Computed values

Compound & Case & Functional & Remark & Result \\
\hline
free-standing (110) slab of monoclinic (P21/c) HfO₂ with 8 cation layers & 1 HCl adsorbed on each surface per 38 Å² cell & r2SCAN+rVV10 & not checked against measurements & spacing between cation layers 1 and 2 (counted from the surface, mean of both faces) 1.383 Å; spacing between cation layers 2 and 3 (counted from the surface, mean of both faces) 2.173 Å; spacing between cation layers 3 and 4 (counted from the surface, mean of both faces) 1.474 Å; spacing between cation layers 4 and 5 (counted from the surface, mean of both faces) 2.129 Å \\
vacuum-separated ZrO₂ (101) slab containing 8 cation planes and constructed from the non-centrosymmetric orthorhombic structure (space group Pca2_1) & polar axis [001], adsorbed species: OH⁻ (positive face) and H⁺ (negative face), 2 each per 37 Å² & r2SCAN+rVV10 & not checked against measurements; it may have no barrier to the lower form; only metastable & spacing between cation layers 1 and 2 (counted from the polarization's positive face) 1.649 Å; spacing between cation layers 2 and 3 (counted from the polarization's positive face) 1.919 Å; spacing between cation layers 3 and 4 (counted from the polarization's positive face) 1.715 Å; spacing between cation layers 4 and 5 (counted from the polarization's positive face) 1.875 Å; spacing between cation layers 5 and 6 (counted from the polarization's positive face) 1.703 Å; spacing between cation layers 6 and 7 (counted from the polarization's positive face) 1.908 Å \\
vacuum-separated Hf₀.₅Zr₀.₅O₂ (111) slab containing 5 cation planes and constructed from the non-centrosymmetric orthorhombic structure (space group Pca2_1) & polarization along c, alternating Hf and Zr planes, 4 O replaced by NH per 45 Å² cell on each surface & r2SCAN+rVV10 & not checked against measurements & spacing between cation layers 1 and 2 (counted from the polarization's positive face) 2.901 Å; spacing between cation layers 2 and 3 (counted from the polarization's positive face) 2.963 Å; spacing between cation layers 3 and 4 (counted from the polarization's positive face) 2.972 Å; spacing between cation layers 4 and 5 (counted from the polarization's positive face) 2.915 Å \\